First-principles data

- trigonal intermetallic Li5In4(10-11) (#164), outermost layer Li, subsurface In, Li and In: r²SCAN surface relaxation Δz of the outer Li atoms (relative to the slab center, outward positive) 0.20 Å
- MgCd4Te5 (R3m), F on Te's site, site 3a at 0 0 0.35, in the growth that favours it most: r2SCAN+rVV10 with HSE06 band edges formation energy (charge +1, Fermi level at VBM) 0.94 eV, formation energy (charge 0, Fermi level at VBM) 2.59 eV, formation energy (charge -1, Fermi level at VBM) 3.53 eV